Simulation summary

Q: What does DFT-PBEsol give for ordered Al$_{0.8}$Ga$_{0.2}$P$_{0.8}$Sb$_{0.2}$ (#8) (biaxial ε$_{∥}$ = -3%, (001) plane)?
A: The theoretical band gap is 0.19 eV.

Task: estimate the DFT-r2SCAN result for ScTiCN (R3m) (remark: doubtful: it includes the strain energy of another functional's geometry).
Answer: formation energy -1.49 eV per atom